Simulation summary

wurtzite gallium mononitride, fluorine interstitial defect complexed with gallium-site zinc (F_i–Zn_Ga), charge -1, Cs symmetry, local vibrational mode: the 2nd highest of 6, mostly of atoms other than the defect's F / r2SCAN (remark: may lie within the host's longitudinal optical band) / harmonic vibrational frequency 757 cm⁻¹
a 6-atom Sb cluster on monolayer MoSe2, lowest form found, unreacted with the surface / r2SCAN+rVV10 (remark: this method missed its lab check) / energy gain per atom on clustering of isolated adatoms (positive if clustering is favorable) 2.10 eV / energy to remove one atom from the cluster as an isolated adatom 2.55 eV / E_b = (E_slab + n E_atom − E_cluster/slab)/n 2.37 eV / energy cost of dividing into two surface-bound clusters with 4 and 2 atoms 1.35 eV / energy cost of dividing into two surface-bound clusters with 3 and 3 atoms 2.51 eV
amorphous phase of In-Ga-Zn-O with 2:3:1 cation stoichiometry, O atom (neighbours Ga at 1.82 Å (which has 4 O), Ga at 1.88 Å (3 O), Ga at 1.90 Å (5 O); 2.89 Å from the defect) at an O vacancy with one H 2.3 Å away (charge 0; as H on metal; the missing O was bonded to 2 Ga and 1 Zn; the metals nearest to the vacant site are Ga at 1.6 Å, Zn at 2.6 Å, Ga at 2.9 Å, Zn at 3.4 Å and Ga at 3.4 Å) / r2SCAN (remark: not checked against measurements; a learned potential made the glass; this form is never the stable one in HSE06) / ¹⁷O a_iso -66.9 MHz / ¹⁷O HFC tensor principal value of least magnitude -55.9 MHz / ¹⁷O hyperfine coupling A_yy (intermediate-magnitude principal value) -56.4 MHz / ¹⁷O hyperfine coupling A_zz (largest-magnitude principal value) -88.3 MHz
anatase TiO2 with 2 Ga for Ti and 1 O vacancy in 24 formula units, lowest arrangement found, stress-free, space group Pm / r2SCAN+rVV10 (remark: not checked against measurements) / oxygen character of the valence-band-edge states 0.97 / Ti weight at the conduction band minimum (CBM) 0.97
Ni3Al (space group Pm-3m), randomly placed Ni vacancies, 5.8 per 100 lattice sites, or 8% of the Ni sites, begun with parallel moments / LDA on PBEsol geometries (remark: any ferromagnetism of this host is weak, and may not be real) / average magnitude of the atomic magnetic moments 0.04 Bohr magnetons / max. abs. site magnetic moment 0.10 Bohr magnetons
the reaction Ni(CH2CHCH2)(Cp)* → Ni(CH2CHCH2)* + (Cp)* on Ni-terminated δ-Ni2Si(100) (axes b < a < c) precovered with 4.8 I per nm², 1.05 nm² cell / harmonic transition-state theory on rev-vdW-DF2 (remark: this method missed its lab check on clean surfaces' barriers; the layer rearranges into a higher form than its reference, and a lower one may exist; may be too fast, as any rise to the separated fragments isn't counted) / log10 of the forward rate constant in s⁻¹ at 200 °C 2.5 / log10 of the forward rate constant in s⁻¹ at 300 °C 4.0 / log10 of the forward rate constant in s⁻¹ at 400 °C 5.1 / common logarithm of the reaction probability per surface collision from the gas phase at 300 °C, layer blocking not included -6.8
zinc-blende gallium monophosphide (space group F-43m), gallium-site platinum (PtGa), charge -2, spin 1/2, about Cs symmetry, nucleus: Ga with 4 P at 2.32 to 2.38 Å, 3.72 Å from the atom with the most spin, mean of 3 alike / HSE06 (remark: the isotropic part lacks core polarization) / ⁶⁹Ga principal hyperfine coupling constant (smallest in magnitude) 111 MHz / gallium-69 hyperfine parameter along the principal axis of second-strongest coupling 113 MHz / largest-magnitude principal value of the ⁶⁹Ga hyperfine tensor 128 MHz
the intermediate in the aqueous cleavage of the Si-Cl bond of Si(SiH3)3-Cl (a cluster model of silicon after a halogen's etch) by HF, 6 further explicit waters, etchant at 1 mol/L, associative path; at this point: adduct / ωB97M-V/SMD//B3LYP-D4 / WBI of the Si–Cl bond to the leaving group 0.31 / charge of the central Si in Knizia's intrinsic atomic orbital scheme 0.43 e / partial charge on the leaving chlorine from intrinsic atomic orbital analysis -0.67 e / new-bond Si–F Wiberg index 0.41
2H-WSe2 (P63/mmc) with Mo on 4.17% of the W sites (6.7×10²⁰ cm⁻³), bulk layered crystal, periodic array of neutral dopants, at the undoped r2SCAN+rVV10 lattice, no spin-orbit coupling / HSE06 on r2SCAN+rVV10 geometries (remark: not checked against measurements) / rms electron–impurity matrix element times supercell volume at momentum transfer 0.64 Å⁻¹, 0.01 eV from the band edge 9 eV Å³
non-crystalline Ga-Zn oxide of metal composition Ga:Zn = 2:1, Ga atom (bonded to 4 O; 3.24 Å from the defect) at an O vacancy holding one H (charge +1; as H on metal; the missing O was bonded to 2 Ga and 1 Zn; nearest metals Zn at 1.9 Å, Ga at 2.0 Å, Ga at 2.5 Å, Ga at 3.1 Å and Ga at 3.2 Å) / r2SCAN (remark: not checked against measurements; a learned potential made the glass; without the cell's charged background, about 0.2 eV higher per unit of positive charge; with the core hole its sign may differ) / initial-state Ga 1s core-level shift (CLS) from the mean Ga binding energy in the defect-free film 0.03 eV / initial-state contribution to the Ga 1s binding energy shift, referenced to the same atom with no defect present 0.12 eV
Rh (space group Fm-3m), randomly placed Ru atoms on Rh sites, 25.0 per 100 lattice sites / PBEsol / calculated density 12.7 g/cm^3 / relative volume difference from the pristine crystal with the same number of sites (uncertain by 0.5 percentage points or more) -0.5 %
non-crystalline In-Zn oxide of metal composition In:Zn = 1:1, O atom (bonded to 3 In and 1 Zn; 2.67 Å from the defect) at an O vacancy with one H 2.0 Å away (charge -1; as H on metal; the missing O was bonded to 1 In and 3 Zn; the metals nearest to the vacant site are In at 1.6 Å, Zn at 1.9 Å, Zn at 2.1 Å, Zn at 2.6 Å and Zn at 3.3 Å) / r2SCAN (remark: such values missed their lab check; a learned potential made the glass; it may ionize in a larger cell; metals trap two of the electrons, and in HSE06 such forms are almost never as stable as charge +1) / ¹⁷O quadrupolar coupling constant C_Q -2.85 MHz / electric field gradient asymmetry parameter 0.76
Zn4SeS3 (space group P-43m), iron interstitial defect (Fe_i), chemically ordered alloy / DD-RSH-CAM (remark: a lower state may be missing; a charge may not be stable; a further charge may be stable; this method missed its lab check) / lowest stable charge state -1 e
oxygen interstitial (O_i) in a-In-Ga-Zn-O with In:Ga:Zn = 1:1:2, charge -1, with O bonded to Zn at 1.96 Å, Zn at 1.97 Å, Zn at 2.09 Å, Zn at 2.43 Å / r2SCAN (remark: a learned potential made the glass) / Bader charge of that O -1.15 e
vacuum-separated ZrO2 (101) slab containing 6 cation planes and constructed from the tetragonal structure (space group P42/nmc), indexed on a 3.6 × 3.6 × 5.2 Å cell, with 2 H2O taken up on each face, doped with 1 Al for Zr and 1 interstitial H per 45 Å² cell, dopants in the middle layers / PBEsol on r2SCAN+rVV10 geometries (remark: not checked against measurements; the doped film is only metastable; sensitive to the arrangement of H) / abs. change in face-to-face E_vac offset (doped vs. undoped) 0.11 eV
lithium- and tantalum-codoped wurtzite GaN, with 16.7% and 16.7% of cation sites occupied, respectively, zero stress, one Ga32Li8Ta8N48 SQS supercell, coherent switching path through the planar layered-hexagonal structure / r2SCAN+rVV10 (remark: not checked against measurements) / energy barrier for polarization reversal 173.0 meV per formula unit / total energy change on polarization reversal with the dopant configuration frozen -6.7 meV per formula unit / P_s along c (ΔP/2) 116.3 μC/cm2
inward migration of phosphorus at the stepped (211) surface of iridium, 1.4 P/nm², most stable site at depth ≤ 2.15 Å → most stable site at 2.15–4.3 Å depth / r2SCAN+rVV10 on rescaled rev-vdW-DF2 geometries (remark: not checked against measurements; a host atom moved far off its site; metastable, as a structure with a displaced host atom lies lower; the saddle leads to a state with a displaced host atom; not the effective barrier, as the route passes a lower minimum that would trap the atom) / transition-state energy relative to the initial state, excluding zero-point energy 3.21 eV
Ga2O3 in the amorphous state, Ga atom (bonded to 5 O; 3.56 Å from the defect) at an O vacancy holding one H (charge -1; as H on metal; the missing O was bonded to 3 Ga; nearest metals Ga at 1.6 Å, Ga at 1.9 Å, Ga at 2.1 Å, Ga at 3.2 Å and Ga at 3.4 Å) / HSE06 on r2SCAN geometries (remark: such values missed their lab check; a learned potential made the glass; metals trap two of the electrons) / quadrupole interaction constant C_Q of the ⁷¹Ga nucleus 9.6 MHz
germanium-I, oxygen interstitial defect complexed with substitutional carbon (O_i–C_Ge), at the measured lattice, charge 0, Cs symmetry, local vibrational mode: the 3rd highest of 5 / RPBE / harmonic vibrational frequency (64-site supercell, single k-point) 520 cm⁻¹
peroxyacetic acid oxidation of the Si-Si bond in SiF3-Si(GeH3)3, a cluster model of SiGe, in water, 3 additional explicit water molecules, 1 M etchant, stepwise oxidation, alternative to the lowest pathway found / LC-ωPBE-D3(BJ)/SMD//B3LYP-D4 (remark: this method missed its lab check) / Gibbs free energy of activation ΔG‡ at 25 °C for the greatest climb from the reactants or any previously reached minimum 61.8 kJ mol⁻¹
amorphous Al2O3 on amorphous InGaZnO4, O atom (bonded to 1 H at 0.97 Å, 1 Ga at 1.85 Å and 1 Zn at 1.94 Å; bonded to the added H; 1.5 Å into the amorphous InGaZnO4 from the interface) at Sn on Ga's site with added H (charge +2; 2.0 Å into the amorphous InGaZnO4 from the interface) in a stack / r2SCAN ΔSCF on HSE06 geometries (remark: atoms' shifts narrowly missed their lab check; one small model of the interface; includes a wider rearrangement of the stack) / O 1s BE shift (reference: mean peak position inside the amorphous InGaZnO4, defect absent) 1.92 eV
hydroxylated monoclinic HfO2(-111), with 2.3 terminal OH and 2.3 bridging OH per nm², then modified (OH replaced by Br: 3.1 per nm²), recoil ejection of HfBr from the surface, kick along the outward normal to the group HfBr as a whole with ligands that it shared with its neighbours, which has 5 Hf-O, 1 Hf-Br and 1 Br-Hf bonds to the surface and whose Hf lies 2.05 Å below the highest atom, 1.31 nm² cell at 0 K / RPBE on r2SCAN geometries (remark: not checked against measurements) / rigid separation energy of neutral HfBr from the surface (no atoms relaxed) 18.25 eV
amorphous phase of In-Ga-Zn-O with 3:2:1 cation stoichiometry, Ga atom (bonded to 5 O; 2.49 Å from the defect) at interstitial H (charge +1; as a hydroxyl; nearest metals Ga at 2.5 Å, In at 2.6 Å, In at 2.8 Å, In at 3.1 Å and In at 3.3 Å) / r2SCAN (remark: such values missed their lab check; a learned potential made the glass) / quadrupole interaction constant C_Q of the ⁷¹Ga nucleus -13.7 MHz / electric field gradient asymmetry parameter 0.21
diffusion of the interstitial H along the coincidence interface of tetragonal MoSi2(110) with TiN(001), matched at 6:12 surface cells, rotated by 1.7°, TiN strained by 2.7% and -3.8% / r2SCAN (remark: this method missed its lab check; an idealized interface) / segregation energy relative to the same defect in bulk MoSi2 (negative = favourable) -1.04 eV